First-principles data

A nanosheet of SnMg₂Br₆ (strained -1.6% along both in-plane axes) was studied in PET-OMat-S (machine-learned potential), where its energy relative to the unstrained cell equals 2.640 meV/atom and its mean in-plane stress, positive in tension equals -0.574 N/m.
NiPtSi [No. 216] was studied in PBEsol, where its density of states within about 0.2 eV of the Fermi level equals 0.598 states/eV per atom and its mean Fermi velocity equals 6.752 10⁵ m/s.